DFT results

trigonal Mg2ZnO3 (P-3m1), neutral Vac(Mg) center (site 1 of 3), 48-atom cell by r2SCAN => average displacement of first-nearest-neighbor atoms away from the defect site 0.113 Å, largest displacement of a host atom 0.113 Å
orthorhombic WMoTe4 (Pmmn) by optB88-vdW => bulk modulus B_0 38 GPa
tetragonal Pb2SSe (P4/mmm), (110) slab, 9.0 Å film by r2SCAN (remark: doubtful: it includes the strain energy of another functional's geometry) => specific surface energy 0.30 J/m²
trigonal Al2GaB3N3P3 (P31m) by MACE-MPA-0 (machine-learned potential) => Hill shear modulus 68.06 GPa, Hill-averaged Young's modulus 171.2 GPa, highest Γ-point phonon frequency of the simulation cell 571.0 cm-1, formation energy referenced to the P3m1 phases of AlBNP and GaBNP 7.315 meV per atom